First-principles data

Q: What does PBEsol give for Hf2MoWO10 in Cm?
A: The calculated band gap is 0.60 eV.

Q: What does HSE06@PBE give for the (100) surface plane of As2 Ga3 P1 in Imm2 (thickness t = 4.0 Å)?
A: The calculated band gap is 2.31 eV.

Task: estimate the rev-vdW-DF2 result for an ultrathin sheet of Cl1 Ge2 N1 in Pmn2₁ (1-layer-thick film).
Answer: calculated band gap 1.04 eV

Q: What does PBEsol give for Ag4 Cu1 Mg3 in C222?
A: The calculated band gap is 0.00 eV.